Computed values

Task: estimate the r²SCAN result for MgMn in Pm-3m.
Answer: crystallographic density D_x 3.70 g cm⁻³, decomposition energy (negative if stable) 100 meV per atom, E_coh 2.38 eV atom⁻¹ and density of states at the Fermi energy 0.30 per eV per atom